DFT results

PBE+D3(BJ) predicts that Zn on the Ga site (next to 4 As) in AsGaInP (space group P3m1) (substitution level 1/9) (remark: doubtful: it includes the strain energy of another functional's geometry) has an energy of substitution of 0.73 eV.